Simulation summary

Cu(110) under 3% of biaxial compression by PBEsol → E_vac − EF 4.40 eV